First-principles data

Al3InP4 (space group P-43m) by DFT-r2SCAN → shear elastic modulus 46 GPa, Young's modulus 117 GPa
MnHfAs (space group Pnma) by DFT-r2SCAN → shear elastic modulus 76 GPa, Young's modulus 192 GPa
Ag2SrF4 (space group I4/mmm) by DFT-r2SCAN → shear elastic modulus 12 GPa, Young's modulus 35 GPa
DyMn8Si (space group Cmcm) by DFT-r2SCAN → shear elastic modulus 51 GPa, Young's modulus 125 GPa
Mo3V4O19 (space group P21/m) by r²SCAN+rVV10 → shear elastic modulus 43 GPa, Young's modulus 107 GPa
Be8Pd7Fe (space group Fd-3m) by DFT-r2SCAN → shear elastic modulus 96.1 GPa, Young's modulus 244 GPa
Cr3CoTe6 (space group P-31c) by DFT-r2SCAN → shear elastic modulus 32 GPa, Young's modulus 81 GPa
AlCo2Mn5 (space group P4/mmm) by DFT-r2SCAN → shear elastic modulus 84 GPa, Young's modulus 204 GPa